formula, space group, functional, net magnetic moment μ [μB/atom]
Sc3ZrC2NH2, "R3m, no. 160", DFT (r2SCAN), 0.00
AlGeIrPtTe2, "P21/c, no. 14", r²SCAN+D4, 0.00
zirconium molybdenum nitride (ZrMo7N8), "P3m1, no. 156", DFT (r2SCAN), 0.00
potassium protactinium oxide (KPa3O8), "R-3m, no. 166", r²SCAN+rVV10, 0.00
copper technetium oxide (CuTcO4), "I-4, no. 82", DFT (r2SCAN), 0.00
C6Ga3InSbZr10, "P3m1, no. 156", DFT (PBEsol), 0.00
Ni3S2, R32, DFT (r2SCAN), 0.00
lanthanum rhodium silicide (La2Rh3Si), "R-3m, no. 166", DFT (r2SCAN), 0.00
Cd2Hg2Se3Te, "C2, no. 5", r²SCANh, 0.00
AcAlCaHfO6, "P21, no. 4", DFT (r2SCAN), 0.00
indium niobium molybdenum oxide (InNbMoO7), "P-3, no. 147", r²SCAN+rVV10, 0.00
Hg4Zr11N10, P-3m1, DFT (r2SCAN), 0.00
Hf3O8Si, "P-43m, no. 215", r²SCAN+rVV10, 0.00
rubidium strontium iodide (RbSr2I5), "I4/mcm, no. 140", DFT (PBEsol), 0.00
calcium zinc manganese nitride (CaZnMn2N4), "R3m, no. 160", DFT (r2SCAN), 0.00
S4Sb4Se4Si, "F-43m, no. 216", r²SCAN+U, 0.00